Within HSE06 on r²SCAN+rVV10 geometries, a vertical heterostructure of one BN monolayer on one polar α-In2Se3-type Al2Se3 monolayer (√7×√7 on √3×√3 cells, rotated by 11°, the polar layer strained to fit, the polar layer's dipole towards BN, which lies on its fourfold side) (remark: not checked against measurements) is found to have a valence band discontinuity (Ev of BN minus Ev of the polar layer) of -1.367 eV and an energy of the highest BN valence state with respect to the vacuum underneath the polar layer of -8.611 eV.